Simulation summary

A 2D slab of BiI6La was studied in PBE, where its ionization energy equals 6.74 eV.